a Si vacancy near the interface of SiO2 on 4H-SiC(1-100), 1.9 Å into the 4H-SiC from interface 1, at a site bonded to 4 C; HSE (remark: one site in one model; a metastable level; the defect moves or rebonds away from this site; a broken-symmetry spin state; this method missed its lab check; includes rebonding); vertical 0 → -1 trap level referenced to the VBM of 4H-SiC: 3.19 eV; reorganisation energy released in charge state -1 after vertical charge transition from 0: 0.55 eV; vertical -1 → 0 trap level referenced to the VBM of 4H-SiC: 1.18 eV; reorganisation energy released in charge state 0 after vertical charge transition from -1: 1.46 eV; ΔQ between the relaxed geometries of charge states 0 and -1: 10.4 amu^½ Å
missing Si atom near the Al2O3/4H-SiC(0001) interface, interface 1: Al2O3 on the (0001) Si-polar face of 4H-SiC, site 5.9 Å into the 4H-SiC, 4 C neighbours; HSE (remark: one site in one model; one charge is only metastable; this method missed its lab check); vertical -3 → -4 trap level referenced to the VBM of 4H-SiC: 3.58 eV; reorganisation energy released in charge state -4 after vertical charge transition from -3: 0.41 eV; vertical -4 → -3 trap level referenced to the VBM of 4H-SiC: 2.78 eV; reorganisation energy released in charge state -3 after vertical charge transition from -4: 0.39 eV; ΔQ between the relaxed geometries of charge states -3 and -4: 0.9 amu^½ Å